Computed values

monoclinic HfO<sub>2</sub>, P<sub>Hf</sub>, N↑ − N↓ equivalent to 1 μB at q = 0 and 0 μB at q = -1 by r²SCAN (remark: one charge is never the lowest (negative U); the host also self-traps holes; such energies were too low in their lab check) -> vertical photoluminescence energy for hole capture at charge -1 0.88 eV, E<sub>opt</sub> (vertical), hole photoionization to the valence band from charge 0 3.28 eV